Computed values

Within r2SCAN meta-GGA, Ca5V3O12(O2) (P6_3/m) is found to have an electric field gradient (EFG) Vzz at vanadium nuclei of -2.48 ×10²¹ V/m², an asymmetry parameter η of the V EFG tensor of 0.59, a V quadrupolar coupling magnitude of 3.12 MHz and a position of the highest-frequency peak in the vanadium NQR spectrum of 0.645 MHz.
PbCrPuO6 (P-31c) was studied in r2SCAN+U, where its electric field gradient (EFG) Vzz at oxygen nuclei equals -4.80 ×10²¹ V/m², its asymmetry parameter η of the O EFG tensor equals 0.61, its O quadrupolar coupling magnitude equals 2.97 MHz and its position of the highest-frequency peak in the oxygen NQR spectrum equals 0.838 MHz.
Within r2SCAN+rVV10, CsRuCl6 (R-3m) is found to have an electric field gradient (EFG) Vzz at cesium nuclei of -2.43 ×10²¹ V/m², an asymmetry parameter η of the Cs EFG tensor of 0.00, a Cs quadrupolar coupling magnitude of 0.201 MHz, a position of the highest-frequency peak in the cesium NQR spectrum of 0.043 MHz, an electric field gradient (EFG) Vzz at ruthenium nuclei of 0.85 ×10²¹ V/m² and an asymmetry parameter η of the Ru EFG tensor of 0.00.
Within r2SCAN+rVV10, Te6O11Cl2 (Cmcm) is found to have an electric field gradient (EFG) Vzz at chlorine nuclei of -4.97 ×10²¹ V/m², an asymmetry parameter η of the Cl EFG tensor of 0.28, a Cl quadrupolar coupling magnitude of 9.83 MHz and a position of the highest-frequency peak in the chlorine NQR spectrum of 4.98 MHz.
Y3Te2S (C2/m) was studied in r2SCAN+rVV10, where its electric field gradient (EFG) Vzz at sulfur nuclei equals -0.38 ×10²¹ V/m², its asymmetry parameter η of the S EFG tensor equals 0.46, its S quadrupolar coupling magnitude equals 0.642 MHz and its position of the highest-frequency peak in the sulfur NQR spectrum equals 0.332 MHz.
Rb2TeSe (Pnma) was studied in r2SCAN+rVV10, where its electric field gradient (EFG) Vzz at selenium nuclei equals -26.3 ×10²¹ V/m² and its asymmetry parameter η of the Se EFG tensor equals 0.64.
Within r2SCAN meta-GGA, TiNi6Al6 (Immm) is found to have an electric field gradient (EFG) Vzz at titanium nuclei of -2.89 ×10²¹ V/m², an asymmetry parameter η of the Ti EFG tensor of 0.15, a Ti quadrupolar coupling magnitude of 17.2 MHz and a position of the highest-frequency peak in the titanium NQR spectrum of 3.69 MHz.
Within r2SCAN meta-GGA, CaY2Ni9 (R-3m) is found to have an electric field gradient (EFG) Vzz at calcium nuclei of 3.03 ×10²¹ V/m², an asymmetry parameter η of the Ca EFG tensor of 0.00, a Ca quadrupolar coupling magnitude of 2.99 MHz, a position of the highest-frequency peak in the calcium NQR spectrum of 0.641 MHz, an electric field gradient (EFG) Vzz at yttrium nuclei of 1.23 ×10²¹ V/m² and an asymmetry parameter η of the Y EFG tensor of 0.00.